low-density amorphous InGaZnO₄ (4.75 g/cm³), O atom (bonded to 1 In, 1 Ga and 1 Zn; to 2 In and 1 Zn without the defect; 3.87 Å from the defect) at interstitial H (charge -1; as a hydroxyl; nearest metals Ga at 2.5 Å, Zn at 2.5 Å, Ga at 2.9 Å, Zn at 2.9 Å and Zn at 3.2 Å); HSE06 on r2SCAN geometries (remark: such values missed their lab check; a learned potential made the glass; metals trap two of the electrons, and in HSE06 such forms are almost never as stable as charge +1; includes a lasting rearrangement of the glass); C_Q (e²qQ/h) of ¹⁷O: 5.45 MHz
prereaction complex for gas-phase formation of BCl₂OCHO and HCl from BCl₃ and HCOOH by protonolysis, singlet; ωB97X-D3(BJ); separation of the hydrogen and chlorine atoms between which the reaction forms a bond: 2.05 Å; Mayer bond order of the new H–Cl bond made by the reaction: 0.17
gas-phase reaction Al(Me-amd)(CH3)2 → Al(Me-amd)(CH3) + CH3, Me-amd: N,N'-dimethylacetamidinate; r2SCAN+rVV10//PBE0-D3(BJ) (remark: not checked against measurements); ΔrH(298 K): 328.3 kJ mol⁻¹
pristine Mo(110), reaction HfCl4 → HfCl3* + Cl* at a full inhibitor layer of ethanol (bound by EtOH → C2H5O* + ½ H2; 5.9 per nm²), 1.54 nm² cell, gas at 10 Pa; transition-state theory on rev-vdW-DF2//r2SCAN+rVV10 (remark: not checked against measurements; a higher saddle may lie on the way; from a constrained structure, not a true saddle; includes a rearrangement of the surface; the inhibitors move aside, over an unknown barrier; the top may be a constrained point on the way into the layer; with estimated vibrations); log10 of the rate constant from the adsorbed state in s⁻¹ at 250 °C: 2.4
gaseous Re(CO)5; PBE0-D3(BJ); μ: 0.62 D; HOMO eigenvalue: -5.99 eV; theoretical E_gap (HOMO-LUMO): 2.30 eV; zero-point vibrational correction: 110.8 kJ mol⁻¹; absolute entropy at 298 K (standard state): 446 J/(mol K); strongest infrared absorption peak, harmonic wavenumber: 2094 cm⁻¹
polar Pca2₁ phase of Hf₀.₅Zr₀.₅O₂ with 12.5 cat.% Ga and 12.5 cat.% Nb, stress-free, one quasi-random Hf12Zr12Ga4Nb4O64 cell, single domain, axis 1 the long one and 3 along the polarization as counted from fluorite; DFT-PBEsol (remark: not checked against measurements; functionals disagree widely); thin-film piezoelectric coefficient d33,f along c, substrate-clamped: -5.39 pm/V
S substituting for Al at the metastable form of the coincidence interface of RuAl(110) with O-terminated α-quartz SiO2(0001), one solute atom per 1.26 nm², matched at 10:6 surface cells, rotated by 0°, SiO2 strained by 1.1% and -1%; DFT-r2SCAN (remark: not checked against measurements; an idealized interface, with no sites tried inside the SiO2; the partner has distorted; the clean interface may be only metastable; may not be fully relaxed; the host has moments that may be an artifact; the interface was relaxed in a higher electronic state; the solute relaxes over 1 Å off that site); segregation energy at the most stable site, relative to a substitutional site in bulk RuAl (negative = favorable segregation): -1.49 eV
gaseous B(SiCl3)Cl2⁻, doublet, anion of: dichloro(trichlorosilyl)borane; ωB97X-D3(BJ); ZPE: 0.315 eV; lowest harmonic frequency: 22 cm⁻¹; harmonic wavenumber of the highest-frequency mode: 976 cm⁻¹
the gas-phase reaction MoOF4 + Si(NH2)(OSiH3)3 → Mo(OSi(OSiH3)3)(NH2)F4, second reactant: a molecular model of an amino group on oxide; surface modeled: silicon oxynitride; ωB97X-D3(BJ); r(Si···N) in the product (cleaved bond): 3.51 Å; residual Si···N Mayer bond order in the product after cleavage of that bond: 0.00; interatomic distance R(Mo-N) of the newly created bond in the product: 1.91 Å; BO_Mayer(Mo–N) of the new bond in the product: 1.38; interatomic distance R(Si-O) of the newly created bond in the product: 1.68 Å; BO_Mayer(Si–O) of the new bond in the product: 0.95
gaseous PtCl, name: platinum monochloride; ωB97M-V//ωB97X-D3(BJ) (remark: not checked against measurements); vertical ionisation energy (VIE): 9.67 eV
amorphous Al₂O₃ with 7.2 OH/nm², reaction O-H* + SiH3(nBu) → O-SiH2(nBu)* + H2 (SiH3(nBu) = butylsilane), 1.11 nm² cell, gas at 10 Pa; transition-state theory on ωB97M-V//r2SCAN+rVV10 (remark: r2SCAN+rVV10 missed its lab check on sticking probabilities; a higher saddle may lie on the way; includes a surface proton's move; one patch of a glass that a learned potential made; the slab has a lower form); Arrhenius activation energy for reaction from the adsorbed state (250 °C): 0.99 eV; log10 of the rate constant from the adsorbed state in s⁻¹ at 250 °C: 1.4
Re(0001) + 3.8 Cl nm⁻² (terrace), etch step *ReO3 + *Cl → ReO3Cl(g) (the Re is an adatom, and takes Cl from the terrace), 1.05 nm² cell; rev-vdW-DF2//r2SCAN+rVV10 (remark: not checked against measurements); reaction energy to the adsorbed product in its lowest form found: 0.86 eV
Al(EtCp)I adsorbed on Al/Co-terminated CoAl(110); rev-vdW-DF2; q_Bader(ads): -0.39 e; work function change upon adsorption at one adsorbate per 0.91 nm²: -0.36 eV; ω_max of the adsorbate (harmonic): 3037 cm⁻¹
beta-Si₃N₄, interstitial Si (Siᵢ), charge +3, Cs symmetry, local vibrational mode: the highest of 2 found about its light atoms, mostly of atoms other than the defect's Si, in a phonon gap; DFT-r2SCAN (remark: further local modes may be missing; may lie within the host's longitudinal optical band); kinetic energy distribution (KED) fraction for the more strongly contributing of 2 N atoms located 1.94 Å from the defect Si: 0.40; kinetic energy distribution (KED) fraction for the more weakly contributing of 2 N atoms located 1.94 Å from the defect Si: 0.18; squared amplitude of the mode's normalized mass-weighted eigenvector on one Si atom 2.46 Å from the defect's Si: 0.14; fraction of the mode's kinetic energy on a nearby N atom: 0.07
clean (100) surface of TiN, reaction ZnEt2 → ZnEt* + Et* (ZnEt2 = diethylzinc), 1.16 nm² cell; r2SCAN+rVV10; q_Bader of the reacting Ti atom at the transition state: 1.82 e; q_Bader of the reacting N atom at the transition state: -1.83 e; q_Bader of the reacting Zn atom at the transition state: 0.62 e; q_Bader of the reacting C atom at the transition state: -0.37 e
Si(100)-(2×1), with one OH and one H on each dimer, and every OH on the same side of the row, then modified (OH replaced by F: 1.7 per nm²), recoil ejection of F from the surface, kick along the outward normal to the F atom, which has 1 F-Si bond to the surface and lies 0.66 Å below the highest atom, 1.18 nm² cell at 0 K; DFT-r2SCAN (remark: this method missed its lab check on differences between elements' cohesive energies); vertical dissociation energy for removing a neutral fluorine atom at fixed geometry: 5.79 eV